Simulation summary

pristine Nb(110), surface Nb atom (bonded to 10 Nb, and to Mo and 2 Cl of the adsorbate; level with the adsorbate-free surface's top heavy atom; one of 4 alike) beside the adsorbed product of the step MoCl5 → MoCl4* + Cl*, 0.81 nm⁻² coverage
functional: RPBE ΔSCF on r2SCAN+rVV10 geometries
remark: its lab check passed, but had no case like this; the product may have lower forms
Nb 3d5/2 BE (vs. EF, one-point calibration to experiment): 202.75 eV
EB(Nb 3d5/2) − EB(substrate Nb 3d5/2): 0.48 eV